First-principles data

| crystal | symmetry | method | remark | result |
|---|---|---|---|---|
| SrIrIn6 | Pmma | r2SCAN | metallic, and in good metals electrons carry most of the heat | bulk modulus divided by modulus of rigidity 2.08; longitudinal wave velocity 3.53 km/s; shear wave velocity 1.91 km/s; mean sound velocity vm 2.13 km/s; Debye characteristic temperature 218 K; minimum phonon thermal conductivity 0.48 W/mK |
| Y3W2N6 | I4/mmm | r2SCAN | - | width of the photon-energy range with hyperbolic dispersion 0.00 eV; average interband ε₂ between 800 and 2500 nm 15 |
| SrCaPt8B2 | P6/mmm | r2SCAN | - | mean Bader basin volume V_Bader of Sr 17.4 Å^3; mean Bader basin volume V_Bader of Ca 12.4 Å^3; mean Bader basin volume V_Bader of Pt 19.4 Å^3; mean Bader basin volume V_Bader of B 6.1 Å^3 |
| Ni5GeO4(BO3)2 | Pmc21 | HSE06 | - | theoretical band gap Eg 1.8 eV |
| Hf3NbSe8 | R-3m | r²SCAN+rVV10 | - | principal EFG component Vzz at the Hf site -8.08 ×10²¹ V/m²; ηQ(Hf) 0.56; size of the Hf NMR quadrupolar coupling CQ 658 MHz; highest ν_NQR(Hf) 136 MHz; principal EFG component Vzz at the Nb site -3.52 ×10²¹ V/m²; ηQ(Nb) 0.00 |
| Ba4Y2Cu6O13 | Fmmm | r²SCAN+U | - | formation energy from the elements -2.1 eV/atom |
| Na4HgP2 | R-3m | r²SCAN+rVV10 | - | principal EFG component Vzz at the P site 6.23 ×10²¹ V/m²; ηQ(P) 0.00 |
| HfFe3P2 | C2/m | r2SCAN | - | mean Bader basin volume V_Bader of Hf 12.9 Å^3; mean Bader basin volume V_Bader of Fe 10.6 Å^3; mean Bader basin volume V_Bader of P 15.3 Å^3 |
| Ta6ReTc | I4/mmm | r2SCAN | - | first-neighbor distance r(Ta–Re) 2.76 Å; first-neighbor distance r(Ta–Tc) 2.76 Å; nearest-neighbour Ta–Ta distance 2.85 Å |
| AgZn3Al2 | Pmc21 | r2SCAN | - | plasma frequency ωp 7.04 eV; RMS Fermi velocity 10.3 ×10⁵ m/s; electrical resistivity times electron MFP 11.2 ×10⁻¹⁶ Ω m²; ωp,min 4.91 eV; maximum plasma frequency 8.23 eV; resistivity–mean free path product along the best axis 8.72 ×10⁻¹⁶ Ω m² |
| Pt3In | P63/mmc | r2SCAN | - | L* 84; CIELAB a* (+ red, − green) -2; b* coordinate in CIELAB colour space 2; CIELAB chroma 3 |
| Y2InSe | R-3m | r²SCAN+rVV10 | - | principal EFG component Vzz at the Se site -0.30 ×10²¹ V/m²; ηQ(Se) 0.00 |
| Sr2Rh3PdAs4 | P-4m2 | r2SCAN | - | ε2 at 3 eV excluding the intraband (Drude) term 5.9; ε2 at 5 eV excluding the intraband (Drude) term 7.3 |
| HfNb6Cl18 | R-3 | r²SCAN+rVV10 | - | hole effective mass mh* in the (001) plane 14 m_0; hole effective mass along [001] 6.0 m_0 |
| Rb3SbSe3 | P213 | r²SCAN+rVV10 | - | shear modulus of elasticity 7.7 GPa; tensile modulus 19.7 GPa; Poisson's ratio 0.28; density 3.97 g/cm^3; modulus of hydrostatic compression 14.7 GPa; universal anisotropy index A^U 0.03 |
| K2BaSbH | P4/mmm | r²SCAN+rVV10 | - | electron effective mass for density of states calculations 0.71 m_0; NC (300 K) 1.5e+19 cm^-3; CB1–CB2 separation 0.00 eV; effective mass of a hole (m*h) 0.36 m_0; DOS effective mass m*_DOS (holes) 0.92 m_0; hole effective density of states (Nv) at 300 K 2.2e+19 cm^-3 |